the gas-phase dissociative electron attachment e⁻ + Sc(vinyl)3 → Sc(vinyl)2⁻ (rearranged) + C2H3 by B2GP-PLYP-D3(BJ)//ωB97X-D3(BJ) (remark: not checked against measurements; spin-contaminated) -> thermodynamic threshold energy at 0 K 3.23 eV
amorphous Ga-Zn oxide (Ga:Zn = 2:1), O atom (bonded to 3 Ga; 3.34 Å from the defect) at an O vacancy with one H 4.1 Å away (charge -1; as H on metal; the missing O was bonded to 2 Ga and 1 Zn; the metals nearest to the vacant site are Zn at 1.3 Å, Ga at 1.4 Å, Ga at 2.5 Å, Ga at 3.3 Å and Ga at 3.7 Å) by LAK on r2SCAN geometries (remark: such values missed their lab check; a learned potential made the glass; metals trap two of the electrons; includes a lasting rearrangement of the glass) -> ¹⁷O C_Q 5.45 MHz